First-principles data

| Crystal | Symmetry | System | Method | Remark | Calculated bandgap energy [eV] |
|---|---|---|---|---|---|
| Ca2Al3 | Fdd2 | (100) surface, 7.6 Å film | TASK | - | 0.0 |
| In3AlSb2As2 | Amm2 | - | B3PW91 | doubtful: the run may have ended in a false, metastable or unconverged electronic or spin state | 0.3 |
| Cs2Li3At5 | C2/m | - | HSEsol | - | 3.6 |
| BaCaCdPBi | Cmc21 | - | TM | - | 0.3 |
| CuLaMg | No. 189 | - | hybrid DFT (HSE06) | - | 0.0 |
| GaSnTe | C2/m | - | HSE06+D3(BJ) | doubtful | 0.3 |
| ordered YAgTe₀.₅S₁.₅ | No. 8 | - | DFT (r2SCAN) | - | 1.1 |
| Nb₇Hf₂C₆ | No. 1 | - | hybrid DFT (HSE06) | - | 0.0 |